cyclo[C(CHCH2)CHCHCHCH]* + O* → cyclo[C(CHCH)CHCHCHCH]* + OH* on Ru(0001) was studied in harmonic transition-state theory on optB88-vdW//rev-vdW-DF2 (remark: the same calculation in rev-vdW-DF2 missed its lab check on barriers), where its lg(kf/s⁻¹) at 200 °C, site-normalised, unit coverages equals -3.3, its lg(kf/s⁻¹) at 300 °C, site-normalised, unit coverages equals -0.4, its lg(kf/s⁻¹) at 400 °C, site-normalised, unit coverages equals 1.6 and its log10 of the reverse rate constant in s⁻¹ at 300 °C, per site at unit coverages equals 4.1.
Within harmonic transition-state theory on r2SCAN+rVV10//rev-vdW-DF2, the surface step Mo(CH2CHCH2)* + O* → Mo* + CH2CH(CH2)O* on a Mo(321) surface (remark: the same calculation in rev-vdW-DF2 missed its lab check on barriers; the saddle is only one stage's, and another may be higher; DFT didn't follow the whole path) is found to have a lg(kf/s⁻¹) at 200 °C, site-normalised, unit coverages of -17.1, a lg(kf/s⁻¹) at 300 °C, site-normalised, unit coverages of -11.8, a lg(kf/s⁻¹) at 400 °C, site-normalised, unit coverages of -8.1 and a log10 of the reverse rate constant in s⁻¹ at 300 °C, per site at unit coverages of 3.8.